According to HSE06, S migration by the vacancy mechanism in 4H-SiC (space group P63mc) (path: the lowest for long-range travel within one plane, on Si's site, paired with a vacancy of Si, charge +1) (remark: a rival form or path lies close; the supercell may bias an open shell's anisotropy; not checked against measurements) has a slope of migration energy vs. tensile biaxial strain in the (001) plane of -258 meV/%, a minimum strain derivative of the migration barrier over orientations, uniaxial stress along [100] (tensile strain positive) of -199 meV/% and an upper limit over orientations of the slope of hopping barrier versus tensile strain, uniaxial loading along [100] of 76 meV/%.
At the RPBE//rev-vdW-DF2 level, the reaction MoO2(acac)2* → MoO2(acac)* + acac* on Mo(110) precovered with 11.4 Si per nm² (1.75 nm² cell, acac: acetylacetonate) (remark: the barrier may be too high, as the path starts above the reactants' lowest state; DFT didn't follow the whole path) shows an intrinsic activation energy of the surface step, from the adsorbed reactant of 1.80 eV and a transition-state energy referenced to the vapor-phase reactant of 0.18 eV.
At the HSE06 ΔSCF on r2SCAN geometries level, a $\mathrm{N_{S}}$-$\mathrm{Ti_{Mo}}$ pair in 2H-MoS$_{2}$ (space group P6$_{3}$/mmc, hexagonal) (2H polytype, at the measured lattice, charge -1, atom: Ti with 1 N at 1.97 Å and 5 S at 2.43 to 2.49 Å, part of the defect) (remark: such values missed their lab check, which had only other elements) shows a ΔE$_{B}$(Ti 2p) relative to Ti_Mo (q = -2) of 0.74 eV.
According to LAK with a full core hole on r2SCAN geometries, an O atom (of a hydroxyl; neighbours In at 2.17 Å (which has 6 O), In at 2.20 Å (6 O), In at 2.44 Å (6 O); H at 1.020 Å; 1.02 Å from the defect) at interstitial H (charge +1; as a hydroxyl; nearest metals In at 2.5 Å, In at 2.6 Å, In at 2.8 Å, Ga at 2.8 Å and In at 3.1 Å) in In-Ga-O in the amorphous phase (In:Ga at. ratio 2:1) (remark: such values missed their lab check; a learned potential made the glass) has an O K-edge NEXAFS onset shift referenced to the same atom without the defect of 1.98 eV and an O K-edge XAS centroid shift vs. the same atom in the defect-free structure of 0.94 eV.
According to r²SCAN, Al1 As1 (space group F-43m, cubic) (uniaxial tension along [100] superimposed on a constant hydrostatic pressure of 8 GPa, other stress components relaxed, stress and strain relative to the hydrostatic state) has a true tensile stress at 15% strain of 16.4 GPa, a true tensile stress at 17.5% strain of 19.6 GPa and a true tensile stress at 20% strain of 22.7 GPa.
According to r2SCAN ΔSCF, the nearest metal to an H on metal at an O vacancy holding one H (charge -1; with two electrons trapped on metals) in amorphous In-Ga-Zn-O (In:Ga:Zn = 1:4:1) (remark: not checked against measurements; a learned potential made the glass; some sites may ionize in a larger cell; some sites include a lasting rearrangement of the glass; most sites are probably less stable than at charge +1) has a Ga 2p XPS BE shift variability between sites where the probed atom is Ga (1 SD, n = 19) of 0.30 eV and a Zn 2p XPS BE shift variability between sites where the probed atom is Zn (1 SD, n = 6) of 0.40 eV.
At the PBE0-D3(BJ)/SMD//B3LYP-D4 with 12 explicit outer waters level, the loss of H⁺ from the neutral complex [Zn(C$_{2}$H$_{6}$O$_{7}$P$_{2}$)(H$_{2}$O)$_{4}$] to give [Zn(C$_{2}$H$_{5}$O$_{7}$P$_{2}$)(H$_{2}$O)$_{4}$]⁻ in water (ligand, in any protonation state: 1-hydroxyethane-1,1-diphosphonate) (remark: the same calculation in ωB97M-V/SMD missed its lab check; the method's mean absolute error on like measurements is 2.2 log units) shows an acid dissociation exponent at 25 °C of 0.7.
According to r2SCAN ΔSCF on HSE06 geometries, a Ga atom (bonded to 1 H at 1.86 Å and 4 N at 1.97 to 2.02 Å; bonded to the added H; 5.8 Å into the Al0.25Ga0.75N from the interface at the metal face (0001) of Al0.25Ga0.75N) at interstitial H (charge -1; 5.1 Å into the Al0.25Ga0.75N from the interface at the metal face (0001) of Al0.25Ga0.75N) in a stack of Si$_{3}$N$_{4}$/Al$_{0.25}$Ga$_{0.75}$N stack with interfaces on the polar Al$_{0.25}$Ga$_{0.75}$N faces (remark: atoms' shifts narrowly missed their lab check; one small model of the interface) has a Ga 2p CLS vs. the same atom with the defect absent of -0.71 eV.
At the r2SCAN ΔSCF on HSE06 geometries level, an O atom (bonded to 2 Zn at 1.97 to 2.05 Å and 2 In at 2.15 to 2.30 Å; 2.7 Å from the defect's centre; 6.9 Å into the amorphous InGaZnO4 from the interface) at an O vacancy with added F (charge +1; 6.0 Å into the amorphous InGaZnO4 from the interface) in a stack of amorphous Al$_{2}$O$_{3}$/amorphous InGaZnO$_{4}$ heterostructure (remark: atoms' shifts narrowly missed their lab check; one small model of the interface; includes a wider rearrangement of the stack) shows an O 1s CLS vs. the same atom with the defect absent of 0.47 eV.
According to DD-PBE0 on HSE06 geometries, Nb on Zr's site next to Sr on Zr's site in monoclinic ZrO2 (space group P21/c) (charge -2, spin 1/2, about C1 symmetry, nucleus: Zr with 7 O at 1.99 to 2.31 Å, 3.92 Å from the atom with the most spin) has a spin density integrated over the atom's Voronoi cell of 0.020 electrons.
At the r²SCAN level, a $\mathrm{V_{Zr}}$-$\mathrm{H_{i}}$ pair in O4 Si1 Zr1 (space group I4$_{1}$/amd, tetragonal) (charge state -3) shows an O Bader charge (one atom, 1.5 Å from the defect center) of -1.50 e, a 2-atom average of the O net atomic charge (Bader) at 2.2 Å from the defect center of -1.47 e, an O Bader charge (one atom, 2.4 Å from the defect center) of -1.47 e, a 2-atom average of the O net atomic charge (Bader) at 2.5 Å from the defect center of -1.45 e, an O Bader charge (one atom, 2.8 Å from the defect center) of -1.44 e and a Si Bader charge (one atom, 2.8 Å from the defect center) of 3.19 e.
At the r2SCAN with HSE06 band edges level, the point defect $\mathrm{Pt_{i}}$ in quartz (SiO$_{2}$) (space group P3$_{2}$21, trigonal) (under the most favourable growth conditions for the dopant, Δμ_Pt = 0 eV relative to the elemental phase) (remark: a lower state may be missing; an unsure finite-size correction; not checked against measurements) shows a formation energy at the VBM for charge state +2 of -0.49 eV.
According to HSE06, a $\mathrm{Fe_{Ga}}$-$\mathrm{Hf_{Ga}}$ pair in β-Ga$_{2}$O$_{3}$ (space group C2/m, monoclinic) (charge +1, spin 5/2, on the Ga site with 6 O at a mean 2.00 Å and the Ga site with 6 O at a mean 2.00 Å, about C1 symmetry, nucleus: O with 3 Ga at 1.87 to 2.10 Å and 1 Fe at 2.05 Å, 2.05 Å from the atom with the most spin) has a ¹⁷O A$_{iso}$ of -9.94 MHz, an axial component of the ¹⁷O hyperfine tensor, (A∥ − A$_{iso}$)/2 of -2.93 MHz, a ¹⁷O quadrupolar coupling constant C$_{Q}$ of -2.57 MHz, an EFG asymmetry (V$_{xx}$ − V$_{yy}$)/V$_{zz}$ of 0.33, a spin density integrated over the atom's Voronoi cell of 0.089 electrons and a s-projected spin magnetization within the atom's PAW sphere of 0.006 electrons.
According to r²SCAN, a $\mathrm{Ga_{Al}}$-$\mathrm{Hf_{Al}}$ pair in Al1 N1 (charge +1, atom: Hf with 5 N at 2.02 to 2.91 Å, part of the defect) has a net Bader charge on Hf in the ground state of 2.25 e.
According to rev-vdW-DF2//r2SCAN+rVV10, the etch step HBr(g) → Br (on 1 Al) + H (on 1 O), with the surface's O-Al and O-Al formed (HBr splitting its H-Br bond, starting over Al and O) on bare α-Al2O3(0001) (1.37 nm² cell) (remark: not checked against measurements) has a product energy with respect to the separated reactants of -1.90 eV and an energy change for the same dissociation on going from isolated reactants to the most stable product identified (whose bonding need not match the equation) of -2.06 eV.
According to ωB97M-V/C-PCM//B3LYP-D4, the oxidation of the Si–Ge bond in the SiGe cluster model SiH$_{2}$(GeH$_{3}$)-GeH$_{3}$ by HO$_{2}$⁻ in water (stepwise oxidation, etchant concentration 1 mol/L, no extra explicit H2O) (remark: this method missed its lab check; with so few waters the separated reactants lie too high, so the etchant seems too reactive) has a G(reactant complex) − G(separated reactants) at 25 °C of 29.0 kJ/mol, a ΔG$_{IM}$ relative to the sum of the isolated reactants (adduct intermediate, T = 25 °C) of -48.7 kJ/mol, a Gibbs free energy change from the free reactants to the second transition state (Ge–O bond forms as the Si–Ge and O–O bonds break) at 25 °C of -14.7 kJ/mol and a ΔG of the product complex vs. separated reactants (25 °C) of -447.3 kJ/mol.
According to HSE06 on r2SCAN geometries, an In atom (bonded to 5 O; 2.85 Å from the defect) at an O vacancy holding one H (charge -1; as H on metal; the missing O was bonded to 3 In and 1 Ga; nearest metals In at 2.2 Å, In at 2.6 Å, Ga at 2.7 Å, In at 2.8 Å and In at 3.3 Å) in amorphous In-Ga-Zn-O (In:Ga:Zn = 5:1:6) (remark: such values missed their lab check, which had only other elements; a learned potential made the glass; it may ionize in a larger cell; metals trap two of the electrons, and in HSE06 such forms are almost never as stable as charge +1) has a ¹¹⁵In C_Q of 158 MHz.
According to r2SCAN on HSE06 geometries, a $\mathrm{Al_{Si}}$-$\mathrm{B_{Si}}$ pair in N2 O1 Si2 (space group Cmc2$_{1}$, orthorhombic) (charge -1, spin 1/2, about C1 symmetry, nucleus: Si with 1 O at 1.62 Å and 3 N at 1.70 to 1.77 Å, 1.77 Å from the atom with the most spin) has a spin density integrated over the atom's Voronoi cell of 0.001 electrons.
At the RPBE level, Mg at the Σ19 (331)[1-10] symmetric tilt grain boundary in fcc Al (one solute atom per 0.87 nm²) (remark: only its sign in r2SCAN was checked against measurements) shows a Rice-Wang embrittlement energy per solute atom, signed negative for embrittlers and positive for cohesion enhancers, solute at its lowest-energy site on either fracture surface of -0.20 eV.
At the HSE06 on r2SCAN geometries level, an O atom (neighbours Zn at 1.85 Å (which has 3 O), In at 2.10 Å (4 O), Ga at 2.14 Å (5 O), In at 2.19 Å (6 O); 2.54 Å from the defect) at an O vacancy with one H 2.8 Å away (charge 0; as H on metal; the missing O was bonded to 1 Ga and 3 Zn; the metals nearest to the vacant site are Zn at 1.9 Å, In at 2.2 Å, Zn at 2.6 Å, Zn at 2.7 Å and Zn at 3.1 Å) in InGaZnO$_{4}$ quenched into the amorphous state at 3 K ps⁻¹ (remark: not checked against measurements; a learned potential made the glass; it may ionize in a larger cell; this form is never the stable one in HSE06) shows a ¹⁷O isotropic hfcc of -52.1 MHz, a ¹⁷O HFC tensor principal value of least magnitude of -43.2 MHz, a principal value of A(¹⁷O) with the second-largest magnitude of -43.5 MHz and a ¹⁷O hyperfine tensor eigenvalue of greatest magnitude of -69.6 MHz.
At the RPBE on r2SCAN geometries level, Sn on Ti's site in amorphous Ti47N33O20 (mean over sites) (remark: not checked against measurements; a learned potential made the glass) shows a substitutional formation energy referenced to bulk Sn and bulk Ti of 5.10 eV.
According to PBE0-D3(BJ) on r2SCAN+rVV10 geometries, the reaction W-O + H2 → W-H + H-O of one molecule with one W-O bond in a-WO$_{3}$ (attack at the W of one WO6 unit, 1.83 Å bond taken as typical, leaving O shared by 2 W with a bridging angle of 112°) (remark: not checked against measurements; a learned potential made the glass; its cells are open ones, with large voids; the search is unsure in glasses with a metal) has an energy of the pre-reaction complex relative to the gas-phase molecule and the bare glass of -0.12 eV.
At the r2SCAN with semicore states level, an O atom (bonded to 3 In and 1 Ga at 2.03 to 2.26 Å) in amorphous In-Ga-Zn oxide (In:Ga:Zn = 3:1:1) (defect-free, quenched sample 6) (remark: such values missed their lab check; a learned potential made the glass) shows an electric quadrupole coupling constant C_Q of the O-17 nucleus of -1.26 MHz.
According to r2SCAN+rVV10, a C atom (bonded to 3 H and N; one of 8 alike) of intact adsorbed Zr(NMe2)4 on bare MgO(100) (coverage 0.71 per nm²) has a smallest bond length d(C–H) of 1.09 angstrom, a maximum C–H bond length of 1.10 angstrom, a bonded C–N distance of 1.46 angstrom and a z coordinate relative to the highest non-hydrogen atom of the slab without adsorbate of 3.2 angstrom.
According to LAK on r2SCAN geometries, an O atom (bonded to 1 In and 3 Zn at 1.93 to 2.19 Å) in amorphous In-Ga-Zn-O (In:Ga:Zn = 1:3:6) (sample 8, generated by quenching, no defect introduced) (remark: such values missed their lab check; a learned potential made the glass) has an electric quadrupole coupling constant C_Q of the O-17 nucleus of 1.67 MHz.
At the r2SCAN+rVV10//rev-vdW-DF2 level, AlH$_{2}$I adsorbed on Al/Cu-terminated η2-CuAl(001) (axes b < c < a) (remark: the same calculation in rev-vdW-DF2 missed its lab check) shows an adsorption energy, with more negative values meaning stronger binding of -2.46 eV and a formation energy referenced to solid Al and gas-phase HI and H$_{2}$ of -2.45 eV.
According to rev-vdW-DF2, SiH$_{4}$* + F* → SiH$_{3}$* + HF* on Si-terminated C54-TiSi$_{2}$(111) at a precoverage of 15.4 F/nm² (periodic surface cell of 1.36 square nanometres) (remark: the layer has a lower arrangement that the search missed; the surface itself rearranges; the layer rearranges into a lower form than its reference; may include a further rebuilding of the surface; a lower path may have been missed) has a transition-state Si–H bond length for the bond being broken of 1.89 angstrom, a d(H–F) at the transition state for the incipient bond of 1.18 angstrom, an imaginary frequency of the transition state (magnitude, rigid slab) of 767 cm^-1 and a net adsorbate charge at the transition state from Bader analysis of -0.17 e.
At the GGA-PBEsol level, RuAl(110)/SiO$_{2}$(0001) coincidence interface (α-quartz, O-terminated), Co on Al site (area per solute 1.26 nm², supercell with 10:6 surface cells, rotation angle 0°, in-plane strains in SiO$_{2}$ of 1.1% and -1%) (remark: the same calculation in r2SCAN missed its lab check; an idealized interface, with no sites tried inside the SiO2; the partner has distorted; the interface was relaxed in a higher electronic state; may depend strongly on the coverage; the conductor would break within itself first; the fracture surfaces are metastable; the bare oxygen-rich face may have a lower form) shows a Rice-Wang embrittlement energy per solute atom, signed negative for embrittlers and positive for cohesion enhancers, solute ending up on the RuAl fracture surface of -0.55 eV.
According to rev-vdW-DF2, C$_{2}$H$_{4}$ adsorbed on the Si-terminated HfSi(210) surface (b < c < a) (remark: this method missed its lab check on binding energies) has a harmonic free energy of adsorption at 10 Pa and 200 °C of 0.28 eV, a harmonic free energy of adsorption at 10 Pa and 300 °C of 0.50 eV and a harmonic free energy of adsorption at 10 Pa and 400 °C of 0.72 eV.
According to ωB97M-V//ωB97X-D3(BJ), the gas-phase dissociation Ru(PF3)5⁻ → Ru(PF3)4⁻ + PF3 (remark: not checked against measurements) has a dissociation energy D_0 of 0.24 eV.
According to RPBE on rescaled PBEsol geometries, the (7 11 9) face of N1 Ti1 (space group Fm-3m, cubic) (unreconstructed step, vicinal (111) with N-terminated terraces, second-lowest-energy edge in PBEsol at midway chemical potentials, least-coordinated atom N (2 neighbours), stoichiometric) (remark: not checked against measurements) has a work function Φ of 6.41 eV.
According to ωB97M-V//r2SCAN+rVV10, the reaction Si* + F* + Hacnac(g) → Si(acnac)* + HF(g) (acnac = 4-iminopent-2-en-2-olate) at a top Si atom (originally bonded to 3 N and 1 F) on F/NH-terminated β-Si$_{3}$N$_{4}$(0001) (6.0 F/nm², 6.0 NH/nm²) (in-plane supercell area: 1.50 nm2) (remark: not checked against measurements) has a ΔE$_{rxn}$ for the ligand-uptake step of 0.59 eV.